Calculated properties

According to HSE06 hybrid DFT, cesium sodium iron chloride double perovskite (+1.5% shear, axes [001] and [110]) has a lowest optical phonon at the zone centre (negative if imaginary) of 45.74 cm⁻¹.

According to SevenNet-l3i5 (machine-learned potential), Zn2LaBaSi2 (P-3m1) (+1% equibiaxial strain in (0001)) has a lowest optical phonon at the zone centre (negative if imaginary) of 55.45 cm⁻¹.

According to r2SCAN meta-GGA, Ti2Fe (Cmcm) has a lowest optical phonon at the zone centre (negative if imaginary) of 136.9 cm⁻¹.

According to DFT (PBEsol), ScGaAl2N4 (P3m1) has a lowest optical phonon at the zone centre (negative if imaginary) of 112.3 cm⁻¹, a mean electronic relative permittivity of 5.585, a long-wavelength refractive index (mean over directions) of 2.363 and a birefringence (extraordinary less ordinary index) of -0.014.

At the DFT (PBEsol) level, Ga2PtSrSi (I4mm) shows a lowest optical phonon at the zone centre (negative if imaginary) of 98.57 cm⁻¹, a resistivity from phonons at 300 K (in the basal plane) of 19.23 μΩ cm, a resistivity from phonons at 300 K (along c) of 20.71 μΩ cm, an electron-phonon coupling constant λ of 0.491 and an electrons' mean free path at 300 K of 7.182 nm.

At the MACE-MPA-0 (machine-learned potential) level, Ag3SbO4 (R3c) (remark: doubtful) shows a lowest optical phonon at the zone centre (negative if imaginary) of 17.25 cm⁻¹.

Measurements on unstrained AlP (zincblende, F-43m) find a thermal conductivity of 0.9 W/(cm K), or 90 W/(m K). At the r2SCAN meta-GGA level, B3 aluminum monophosphide (+2% [110] uniaxial strain) shows a lowest optical phonon at the zone centre (negative if imaginary) of 431.7 cm⁻¹, a mean lattice thermal conductivity at 300 K of 106.0 W/(m K) and a mean lattice thermal conductivity at 300 K with a single isotope of each element of 106.0 W/(m K).

According to SevenNet-l3i5 (machine-learned potential), MnSr2O2Cl2 (I4/mmm) has a lowest optical phonon at the zone centre (negative if imaginary) of 71.39 cm⁻¹.

At the r2SCAN+D3(BJ) level, SiCl3 (R-3) (under 8 GPa) shows a lowest optical phonon at the zone centre (negative if imaginary) of 70.18 cm⁻¹.

At the PET-MAD-S 1.6 (machine-learned potential) level, Ge2SiC (P3m1) shows a lowest optical phonon at the zone centre (negative if imaginary) of 57.41 cm⁻¹.

According to DFT (PBEsol), Ag2RbKO4 (Amm2) has a lowest optical phonon at the zone centre (negative if imaginary) of 72.53 cm⁻¹, a mean electronic relative permittivity of 3.944 and a long-wavelength refractive index (mean over directions) of 1.986.

According to r2SCAN meta-GGA, GaIn2NaI4 (P2/m) (-1.5% [001] uniaxial strain) has a lowest optical phonon at the zone centre (negative if imaginary) of 24.02 cm⁻¹, a mean electronic relative permittivity of 6.006 and a long-wavelength refractive index (mean over directions) of 2.451.

At the r2SCAN meta-GGA level, Zn5BeS4Se2 (P3m1) shows a lowest optical phonon at the zone centre (negative if imaginary) of 41.33 cm⁻¹, a mean electronic relative permittivity of 5.612, a long-wavelength refractive index (mean over directions) of 2.369 and a birefringence (extraordinary less ordinary index) of 0.016.

At the HSE06 hybrid DFT level, ZrSi2C3 (Imm2) (-1.5% [010] uniaxial strain) shows a lowest optical phonon at the zone centre (negative if imaginary) of 172.5 cm⁻¹.

According to DFT (PBEsol), Mg3Zn3S4Se2 (P4mm) has a lowest optical phonon at the zone centre (negative if imaginary) of -85.94 cm⁻¹.

According to PET-OMAD-S (machine-learned potential), Ge4SnS3Se2 (Imm2) has a lowest optical phonon at the zone centre (negative if imaginary) of -77.30 cm⁻¹.